Simulation summary

## Y2Sb in I4/mmm, (100) surface, 8.7 Å film
SevenNet-0 (machine-learned potential) results
surface energy per unit area: 0.64 J/m^2

## tetragonal Ir$_{5}$Sc$_{4}$Y(110) in P4/mmm, thickness t = 9.1 Å
r2SCAN+rVV10 results
surface energy per unit area: 2.25 J/m^2

## hexagonal Mg$_{2}$Pd$_{3}$Sn$_{3}$(10-11) in P6$_{3}$/mcm, thickness t = 10.9 Å
DFT-PBEsol results
surface energy per unit area: 0.84 J/m^2

## hexagonal Au$_{6}$Ba$_{2}$Sr(10-10) in P6/mmm, thickness t = 7.1 Å
WC results
remark: doubtful: it includes the strain energy of another functional's geometry
surface energy per unit area: 0.95 J/m^2

## cubic CoMoSi(110) in F-43m, thickness t = 5.8 Å
DFT-PBEsol results
surface energy per unit area: 2.27 J/m^2

## orthorhombic potassium tin tribromide(100) in Cmcm, thickness t = 4.3 Å
hybrid DFT (HSE06) results
remark: doubtful: it includes the strain energy of another functional's geometry
surface energy per unit area: 0.08 J/m^2

## rhombohedral La$_{2}$RhSe(11-20) in R-3m, thickness t = 8.2 Å
DFT-PBEsol results
surface energy per unit area: 1.01 J/m^2

## ZrWCoSi2 in I-4m2, (100) surface, 7.5 Å film
rVV10 results
remark: doubtful: it includes the strain energy of another functional's geometry
surface energy per unit area: 2.08 J/m^2

## Cd3Zn2SSe4 in R3m, (11-20) surface, 4.1 Å film
hybrid DFT (HSE06) results
surface energy per unit area: 0.25 J/m^2

## monoclinic Ca$_{3}$Pt$_{4}$Si$_{2}$(010) in C2/m, thickness t = 6.4 Å
SevenNet-0 (machine-learned potential) results
surface energy per unit area: 0.99 J/m^2

## hexagonal CoMn$_{3}$(0001) in P6$_{3}$/mmc, thickness t = 3.9 Å
MEAM (force field) results
surface energy per unit area: 1.45 J/m^2

## double perovskite CuIrO$_{6}$Sr$_{2}$(100), thickness t = 5.3 Å
SevenNet-0 (machine-learned potential) results
remark: not the ground state
surface energy per unit area: 0.61 J/m^2

## tetragonal Fe$_{2}$GeSi(110) in P4/mmm, thickness t = 7.9 Å
hybrid DFT (HSE06) results
remark: doubtful: it includes the strain energy of another functional's geometry
surface energy per unit area: 1.73 J/m^2

## tetragonal CoCu$_{2}$Ni$_{3}$(110) in P4mm, thickness t = 7.0 Å
PET-OMat-S (machine-learned potential) results
surface energy per unit area: 2.20 J/m^2

## tetragonal CoCuPt$_{2}$(100) in I4/mmm, thickness t = 3.8 Å
EAM (force field) results
surface energy per unit area: 2.59 J/m^2

## CrB-type GaSc(100), thickness t = 4.0 Å
DFT-PBEsol results
surface energy per unit area: 1.63 J/m^2